{"formula": "O vacancy near the interface of SiO2 on the polar faces of GaN", "case": "6.1 Å into the amorphous SiO2 from interface 1, the Ga face, (0001), of GaN against SiO2, total charge 0, reaction: Si-Si + a free H atom → Si• + H-Si, or a bridge of H", "xc": "HSE06", "remark": "one path at one site in one model; the start is hardly a minimum; not checked against measurements", "reactant-state energy relative to the neutral site and a H atom in vacuum [eV]": 0.07}